Simulation summary

formula; space group; case; functional; remark; result
amorphous InGaZnO4 with 6.9 OH per nm²; -; "Ti atom (in C6H14O2Ti; bonded to 2 O, and to 2 O of the surface) of the adsorbed product of the step O-H* + O-Ti(OiPr)3* → (O)2Ti(OiPr)2* + iPrOH (earlier: Ti(OiPr)4 binds at O-H and loses OiPr as iPrOH), coverage 0.86 per nm²"; HSE06 ΔSCF on r2SCAN+rVV10 geometries; "its lab check passed, but had no case like this; one small patch, and a learned potential made the glass; the surface is metastable, as it has a lower form; its calibration, in a metal, may not carry over; the product may have lower forms; less sure for a transition metal in a compound"; core-level Ti 2p3/2 binding energy (from the vacuum level of the adsorbate-free surface, calibrated to one measured line) 461.96 eV
α-cristobalite SiO2(101) with 4.9 single silanols per nm²; -; "C atom (in C5H5MgO3; bonded to H and 2 C; C-C 1.34 to 1.47 Å) of the adsorbed product of the step O-Mg(C5H5)* + O3 → O-Mg(C5H5O3)* (earlier: MgCp2 binds at O-H and loses Cp as CpH), coverage 0.61 per nm²"; r2SCAN+rVV10; the product may have lower forms; "bond length C-H 1.09 Å; height above the adsorbate-free surface's top heavy atom 2.9 Å"
monoclinic ZrO2; P21/c; As on Zr's site, net spin 1 μB at charge 0 and 0 μB at charge -1; DD-r2SCAN; "one charge is never the lowest (negative U); such values missed their lab check"; "vertical emission energy if radiative (electron capture at charge 0) 2.41 eV; vertical photoionization energy (electron release from charge -1) 4.84 eV"
amorphous HfO2 with 6.7 OH per nm²; -; "C atom (in C9H17N2Zr; bonded to 3 H and N; C-N 1.46 Å; one of 3 alike) of the adsorbed product of the step O-H* + ZrCp(NMe2)3 → O-Zr(C5H5)(NMe2)2* + HNMe2, coverage 0.84 per nm²"; r2SCAN ΔSCF on r2SCAN+rVV10 geometries; "not checked against measurements; one small patch, and a learned potential made the glass; the product may have lower forms"; "core-level C 1s binding-energy shift (relative to C bonded to 3 H and N in gaseous ZrCp(NMe2)3) -1.14 eV; initial-state part of the C 1s shift (relative to C bonded to 3 H and N in gaseous ZrCp(NMe2)3) -0.05 eV; final-state (screening) part of the C 1s shift (relative to C bonded to 3 H and N in gaseous ZrCp(NMe2)3) -1.09 eV"
solid Ga(CNtBu)(tBu)3; -; molecular crystal, space group P21/c, 8 formula units per primitive cell; PBE0-D4//rev-vdW-DF2; the same calculation in rev-vdW-DF2 missed its lab check on differences between like compounds; "static sublimation energy (no vibrations) 98.0 kJ/mol; sublimation enthalpy at 298 K (estimated as the static energy minus 2RT) 93.1 kJ/mol; D4 dispersion part of the static sublimation energy 102.8 kJ/mol"
transition state for the gas-phase ligand-exchange reaction TiH(CH₃)Cl₂ + SiH₄ → TiH₂(CH₃)Cl + SiH₃Cl; -; singlet path; ωB97X-D3(BJ); -; "Si-Cl distance (forming bond) 2.15 Å; Si-Cl Mayer bond order (forming bond) 0.84"
Si-terminated CoSi₂(111)/Ta-terminated TaN(0001) (WC type) coincidence interface with Zr on the Co site; -; one solute atom per 0.86 nm², matched at 7:12 surface cells, rotated by 10.9°, TaN strained by -2.2% and -2.2%; DFT (r2SCAN); "not checked against measurements; an idealized interface, with no sites tried inside the TaN; the conductor would break within itself first"; free-surface segregation energy from its most stable form, off the lattice sites beside an empty Co site, in bulk CoSi2 (negative if bound) (solute on the CoSi2 fracture surface) -2.47 eV
reaction MoO2(acac)2(g) + 6 SiH4(g) → Mo(s) + 2 CH2CCHCCH(g) + 6 SiO(g) + 15 H2(g); -; acac: acetylacetonate; optB88-vdW//rev-vdW-DF2; this method missed its lab check, putting depositions too far uphill; "electronic reaction energy 16.20 eV; reaction free energy with each gas at 1 bar (200 °C) 4.18 eV; reaction free energy with each gas at 1 bar (300 °C) 2.00 eV; reaction free energy with each gas at 1 bar (400 °C) -0.20 eV"
a-In–Ga–Zn–O with cation ratio In:Ga:Zn = 2:3:1; -; "Ga atom (bonded to 4 O; 2.90 Å from the defect) at an O vacancy with one H 2.9 Å away (charge -1; as H on metal; the missing O was bonded to 1 In and 2 Ga; the metals nearest to the vacant site are Ga at 1.4 Å, Ga at 1.6 Å, In at 2.2 Å, Ga at 2.8 Å and Ga at 3.5 Å)"; LAK on r2SCAN geometries; "such values missed their lab check; a learned potential made the glass; metals trap two of the electrons, and in HSE06 such forms are almost never as stable as charge +1"; quadrupole coupling C_Q of ⁷¹Ga -17.8 MHz
short-circuited W(110)/HfO₂(001)/W(110) capacitor with a polar Pca2_1 film; -; 8 cation planes thick, bcc W strained to fit the film, abrupt single-domain model, polarization counted from cubic fluorite, with 1/2 O added for each outermost cation at its top interface, polarized toward the top interface; r2SCAN+rVV10; not checked against measurements; out-of-plane polarization in the film's middle as a share of the bulk's 104 %
galena (PbS); -; C interstitial (Cᵢ); DD-RSH-CAM; -; "distance from the C atom to its nearest neighbour, S (charge +4) 1.72 Å; distance from the C atom to its nearest neighbour, S (charge +3) 1.76 Å; distance from the C atom to its nearest neighbour, S (charge 0) 1.67 Å; distance from the C atom to its nearest neighbour, S (charge -1) 1.70 Å; distance from the C atom to its nearest neighbour, S (charge -2) 1.74 Å"
Co substituting for Al at the coincidence interface of Al-terminated θ-CuAl2(001) with two sheets of graphene; -; one solute atom per 1.08 nm², matched at 3:20 surface cells, rotated by 15°, graphene strained by 3.5% and -0.4%; rev-vdW-DF2; "not checked against measurements; an idealized interface, with no sites tried inside the graphene"; segregation energy from a substitutional site in bulk CuAl2 (negative if bound) (most stable site) -0.25 eV
zinc-blende ZnTe; -; Mn interstitial (Mnᵢ); DD-RSH-CAM; "a lower state may be missing; the guest may have taken a host atom's site; this method missed its lab check"; lowest stable charge 0.00 e
amorphous InGaO_x (In/Ga = 1/2); -; "O atom (bonded to 1 In and 2 Ga; 3.57 Å from the defect) at interstitial H (charge +1; as a hydroxyl; nearest metals Ga at 2.4 Å, Ga at 2.5 Å, In at 2.5 Å, Ga at 2.6 Å and In at 2.8 Å)"; DFT (r2SCAN); "not checked against measurements; a learned potential made the glass; without the cell's charged background, about 0.2 eV higher per unit of positive charge; with the core hole its sign may differ"; "initial-state O 1s binding-energy shift (relative to its element's mean in the defect-free film) 0.23 eV; initial-state O 1s binding-energy shift (relative to the same atom without the defect) 0.07 eV"
4H-SiC; P63mc; Mg on Si's site next to O on C's site, 4H polytype, charge +1, spin 1/2, on the hexagonal site of C and the quasi-cubic site of Si, about C1 symmetry, nucleus: O with 3 Si at 1.91 to 1.92 Å and 1 Mg at 2.09 Å, part of the defect, 3.49 Å from the atom with the most spin; r2SCAN on HSE06 geometries; in a test radical the isotropic part was over 25% off the all-electron value; "isotropic ¹⁷O hyperfine coupling a 1.16 MHz; axial ¹⁷O hyperfine coupling b (A∥ = a + 2b) -0.49 MHz"
aqueous-phase reaction of HF₂⁻ and NH₄⁺ with the silicon cluster model SiHF₂-SiH₃ that breaks the Si–Si bond; -; 3 further explicit waters, etchant at 1 mol/L, its parts already together, associative path; PBE0-D3(BJ)/SMD//B3LYP-D4; "this method missed its lab check; the change with temperature is unreliable"; log10 of the Eyring rate per bond in s⁻¹ (80 °C, 1 mol/L of preassociated etchant) 1.3